First-principles data

crystal & system & theory & remark & fraction of sites with stable charge state +2 [%] \\
\hline
O vacancy in amorphous In2O3 (in cells of 150 atoms) & electron chemical potential at the CBM, 16 sampled sites that can bind excess electrons & DD-PBE0 & a learned potential made the glass; not checked against measurements & 100 \\